amorphous SiO₂ with 4.1 OH per 100 Å² of surface, reaction O-H* + HfCp2Me2 → O-Hf(C5H5)2Me* + CH4 (HfCp2Me2 = bis(cyclopentadienyl)dimethylhafnium) at a full inhibitor layer of butylphosphonic acid (bound by BuPO3H2 + OH* → PC4H10O3* + H2O; 3.4 per nm²), 1.45 nm² periodic slab model by HSE06-D3(BJ)//r2SCAN+rVV10 (remark: not checked against measurements; from a constrained structure, not a true saddle; one patch of a glass that a learned potential made; the slab has a lower form) -> transition-state energy (relative to the separated reactants) 2.85 eV, activation barrier (from the adsorbed state) 3.70 eV, shift of the transition-state energy by the inhibitor (inhibited less uninhibited surface, each at its best site) 3.68 eV